Computed values

crystal & space group & functional & result \\
\hline
MnPt4Mo5 & P4/mmm & DFT-PBEsol & density 15.06 g/cm³; mean distance to the nearest neighbour 2.661 Å; lattice constant a 2.700 Å; lattice constant c 19.90 Å; mean distance from the Mo site to its 12 nearest neighbours 2.739 Å \\
ZnAu2GeSe4 & Pmn21 & DFT-HSE06 & density 6.809 g/cm³; mean distance to the nearest neighbour 2.410 Å; lattice constant a 7.894 Å; lattice constant b 7.739 Å; lattice constant c 6.770 Å; mean distance from the Au site to its 4 nearest neighbours 2.664 Å \\